InN, under biaxial strain of +1.6% in the (0001) plane, other dimensions fixed
functional: PET-OMat-S (machine-learned potential)
energy relative to the unstrained cell: 6.905 meV/atom
mean in-plane stress, positive in tension: 4.220 GPa

In2GaSe3 in C2/m, -1.5% biaxial strain in the (001) plane
functional: PBE+D3(BJ)
energy relative to the unstrained cell: 2.254 meV/atom
mean in-plane stress, positive in tension: -1.014 GPa

LuSc$_{3}$Ga$_{2}$Al$_{2}$O$_{12}$ in No. 146, uniaxial strain ε = +2.4% along [0001]
functional: GGA-PBEsol
remark: doubtful: it includes the strain energy of another functional's geometry
energy relative to the unstrained cell: 8.693 meV/atom

MoCr$_{2}$Si$_{6}$ in No. 21, under biaxial strain of +1% in the (001) plane, other dimensions fixed
functional: GGA-PBE
energy relative to the unstrained cell: 3.416 meV/atom
mean in-plane stress, positive in tension: 4.398 GPa

α-TeO$_{2}$, -0.8% isotropic strain within the (001) plane
functional: PET-OMat-S (machine-learned potential)
energy relative to the unstrained cell: 0.467 meV/atom
mean in-plane stress, positive in tension: -0.594 GPa

Ba$_{2}$ZrTiO$_{6}$ in No. 99, -1% isotropic strain within the (001) plane
functional: PET-OMAD-S (machine-learned potential)
energy relative to the unstrained cell: 2.818 meV/atom
mean in-plane stress, positive in tension: -3.314 GPa

GeSi$_{11}$ in No. 8, +3.6% isotropic strain within the (001) plane
functional: GGA-PBE
energy relative to the unstrained cell: 28.58 meV/atom
mean in-plane stress, positive in tension: 5.855 GPa

Zn$_{5}$S$_{2}$Te$_{3}$ in No. 160, uniaxial strain ε = -1.5% along [1$\bar{1}$00]
functional: Stillinger-Weber (force field)
energy relative to the unstrained cell: 2.016 meV/atom
uniaxial stress, positive in tension: -1.730 GPa

Ga$_{6}$AlAs$_{7}$ in No. 160, +3% strain along [1$\bar{1}$00], no Poisson relaxation
functional: PET-OMAD-S (machine-learned potential)
energy relative to the unstrained cell: 7.448 meV/atom
uniaxial stress, positive in tension: 3.406 GPa

SrSbP in P4/nmm, +2.4% biaxial strain in the (001) plane, other dimensions held
functional: LAK
energy relative to the unstrained cell: 11.56 meV/atom
mean in-plane stress, positive in tension: 2.502 GPa

InGaP$_{2}$ in No. 156, -1.2% isotropic strain within the (0001) plane
functional: GGA-PBEsol
energy relative to the unstrained cell: 3.417 meV/atom
mean in-plane stress, positive in tension: -1.974 GPa

NiZnSn$_{2}$ in No. 164, under biaxial strain of -3% in the (0001) plane, other dimensions fixed
functional: SevenNet-l3i5 (machine-learned potential)
energy relative to the unstrained cell: 16.77 meV/atom
mean in-plane stress, positive in tension: -4.823 GPa

SnOS in No. 198, uniaxial strain ε = +2% along [110]
functional: LDA
energy relative to the unstrained cell: 0.915 meV/atom
uniaxial stress, positive in tension: 0.952 GPa

hcp Cu, -1.2% isotropic strain within the (11$\bar{2}$0) plane
functional: PET-OMat-S (machine-learned potential)
energy relative to the unstrained cell: 2.150 meV/atom
mean in-plane stress, positive in tension: -2.358 GPa

WMoS$_{2}$Se$_{2}$ in No. 187, under biaxial strain of -4.5% in the (0001) plane, other dimensions fixed
functional: GFN1-xTB (tight binding)
energy relative to the unstrained cell: 49.75 meV/atom
mean in-plane stress, positive in tension: -10.68 GPa

ZrTiS$_{2}$Se$_{2}$, two-dimensional structure, uniaxially strained by +0.5% along a shortest lattice vector
functional: GGA-PBE
energy relative to the unstrained cell: 0.125 meV/atom
uniaxial stress, positive in tension: 0.309 N/m

FeNiB2 in Pmn21, +1% biaxial strain in the (001) plane
functional: GGA-PBEsol
energy relative to the unstrained cell: 2.453 meV/atom
mean in-plane stress, positive in tension: 5.001 GPa

MnFe2Ni3 in P2/m, -2.25% biaxial strain in the (001) plane
functional: SevenNet-l3i5 (machine-learned potential)
energy relative to the unstrained cell: 15.77 meV/atom
mean in-plane stress, positive in tension: -10.44 GPa

WMoSi4 in P2, +4.5% uniaxial strain along [100]
functional: GGA-PBEsol
energy relative to the unstrained cell: 29.26 meV/atom
uniaxial stress, positive in tension: 14.98 GPa

Sn$_{2}$S$_{3}$Se in No. 156, +1.5% isotropic strain within the (0001) plane
functional: rev-vdW-DF2
energy relative to the unstrained cell: 4.232 meV/atom
mean in-plane stress, positive in tension: 1.892 GPa

BaSnN$_{2}$C$_{2}$S$_{2}$Cl$_{2}$ in No. 6, -1.6% isotropic strain within the (001) plane
functional: GGA-PBEsol
energy relative to the unstrained cell: 1.332 meV/atom
mean in-plane stress, positive in tension: -0.566 GPa

PdCrO$_{2}$ in No. 12, +2% isotropic strain within the (001) plane
functional: PET-OMat-S (machine-learned potential)
remark: doubtful
energy relative to the unstrained cell: 7.336 meV/atom
mean in-plane stress, positive in tension: 4.907 GPa

SnSiGe2 in P31m, -3% biaxial strain in the (0001) plane
functional: GFN1-xTB (tight binding)
energy relative to the unstrained cell: 17.23 meV/atom
mean in-plane stress, positive in tension: -3.481 GPa

Ta$_{3}$VO$_{10}$ in No. 6, under biaxial strain of +1.5% in the (100) plane, other dimensions fixed
functional: GGA-PBEsol
energy relative to the unstrained cell: 8.994 meV/atom
mean in-plane stress, positive in tension: 6.939 GPa